[r2SCAN+U+rVV10] SrMnInBr5 in C2/c: formation energy = -1.48 eV/atom
[r²SCAN] Sc2FeSi2 in Immm: formation energy = -0.67 eV/atom
[r²SCAN] Pb4Ti2Ta2O13 in Imm2: formation energy = -2.54 eV/atom
[r2SCAN+rVV10] CmBrCl2 in Pm: formation energy = -2.43 eV/atom
[r²SCAN] Y2RhAg in P4/mmm: formation energy = -0.60 eV/atom
[r²SCAN] HfOs2 Laves phase: formation energy = -0.43 eV/atom
[r²SCAN] ordered Cs0.75Na0.25Sn in Cmcm: formation energy = -0.40 eV/atom
[r²SCAN] LaYPd4Sn2 in P-6m2: formation energy = -0.89 eV/atom
[r2SCAN+rVV10] VO(PO4) in P4/n: formation energy = -2.48 eV/atom [experimental value: VO(PO4) (phase not stated): formation enthalpy = -1658.5 kJ/mol (298 K)]
[r2SCAN+U] TlPuF4 in P4/mmm: formation energy = -3.42 eV/atom
[r²SCAN] AgPbAsS3 in P2_1/c: formation energy = -0.35 eV/atom
[r²SCAN] ordered Mg0.5Zn0.5Pd7 in P4/mmm: formation energy = -0.21 eV/atom